First-principles data

- tetragonal Ca$_2$Zn$_3$GaAl$_4$ intermetallic [#115]: r²SCAN formation energy from the elements -0.33 eV atom⁻¹
- triclinic ordered Na$_{0.5}$Li$_{0.5}$BNH$_5$ [#2]: r2SCAN+rVV10 formation energy from the elements -0.44 eV atom⁻¹